Calculated properties

Be2Hf(11-20) slab in P6/mmm, 11.3 Å thick film by TM -> specific surface energy 3.01 J/m²
HfZrNb2Sn2 in Fmm2 by PET-OMat-S (machine-learned potential) -> K0 123 GPa
LaAuSi in Cmcm by DFT (r2SCAN) -> density of electronic states g(E) within roughly 0.4 eV on either side of the Fermi level 0.480 states/eV per atom, G_VRH 45.71 GPa, Young's modulus (Voigt–Reuss–Hill average) 118.1 GPa, isotropic Poisson ratio (VRH) 0.292, polycrystalline longitudinal elastic wave velocity vl 4.255 km/s, polycrystalline transverse sound velocity 2.305 km/s
Sn4PtSe10 in P-3m1 by r2SCAN+rVV10 -> unit-cell parameter a 3.803 Å, unit-cell parameter c 30.24 Å
LaPdGa2Si in Imm2, (010) surface, 12.6 Å film by DFT (PBEsol) -> calculated Eg 0.00 eV
YIr2P2, (100) film, ~8 Å thick, indexed on the ordered crystal's axes by DFT (PBEsol) -> electron work function 4.29 eV
RhCoPt2(10-10) slab in R-3m, 7.8 Å thick film by DFT (PBEsol) -> mean nearest-neighbour (NN) spacing 2.553 Å, film thickness t from the outermost nuclear positions 6.983 Å, minimum distance between any two atoms 2.403 Å
LaPdSn2(100) slab in Cmcm, 4.5 Å thick film by DFT (r2SCAN) -> density of electronic states g(E) within roughly 0.2 eV on either side of the Fermi level 0.740 states/eV per atom
CaLaAsSe in R3m by hybrid DFT (HSE06) -> calculated widest band gap in the vicinity of the Fermi level 1.329 eV, calculated electronic gap between occupied and empty levels 1.329 eV
Ti4IrCo in P4/mmm, (110) surface, 8.5 Å film by DFT (r2SCAN) -> density of electronic states g(E) within roughly 0.2 eV on either side of the Fermi level 0.802 states/eV per atom, spin polarisation of the electronic states near the Fermi level 7.71 %, maximum local spin moment 1.377 μ_B
Nb5W4Mo in P4/mmm, (101) surface, 6.3 Å film by HISS (remark: doubtful: it includes the strain energy of another functional's geometry) -> specific surface energy 3.66 J/m²
TiPd2Zn3(110) slab in P4mm, 6.7 Å thick film by MACE-MPA-0 (machine-learned potential) -> specific surface energy 1.10 J/m²
NiV2F12 in P-1, Va(V) (q = 0) center, 45-atom supercell by r2SCAN+rVV10 (remark: doubtful: the run may have ended in a false, metastable or unconverged electronic or spin state) -> net μ_spin per cell 11 μ_B
zinc blende aluminum nitride, Ni(Al) center, substituted fraction x = 1/27 by r2SCAN+rVV10 -> ΔE_sub 4.96 eV
Co3Si in I4/mmm by DFT (r2SCAN) -> magnetic moment 1.07 μ_B/atom
TiNbMo2N4(11-20) slab in P-6m2, 7.1 Å thick film by hybrid DFT (HSE06) -> density of electronic states g(E) within roughly 0.2 eV on either side of the Fermi level 0.367 states/eV per atom